Computed values

Cu3Sn (space group Pmmn), D0a structure, axes b < c < a, in shear on (010) along [001], other stresses relaxed; r²SCAN; effective elastic constant of the slowest sound wave at shear strain γ = 10.5%: 17.0 GPa
Ni (space group #225), tensile axis ∥ [100], all other σ_ij = 0; GGA-PBEsol; stiffness of the softest long-wavelength acoustic mode at a tensile strain of 12.5%: 7.9 GPa